{"formula": "wurtzite AlN", "sg": "P6_3mc, No. 186", "case": "aluminum–nitrogen divacancy, charge +1, spin 1/2, about C1 symmetry, nucleus: Al with 4 N at 1.87 to 1.90 Å, 1.87 Å from the atom with the most spin", "xc": "r2SCAN on HSE06 geometries", "²⁷Al quadrupolar coupling constant [MHz]": 3.65, "integrated spin magnetization in the atom's Voronoi volume [electrons]": -0.003}
{"formula": "alpha-Al2O3", "case": "O-site Cl adjacent to an Al monovacancy, charge -1, spin 1/2, about C1 symmetry, nucleus: Al with 6 O at 1.85 to 1.97 Å, 4.0 Å from the atom with the most spin", "xc": "PBEsol on HSE06 geometries", "²⁷Al quadrupolar coupling constant [MHz]": 1.95, "integrated spin magnetization in the atom's Voronoi volume [electrons]": 0.005}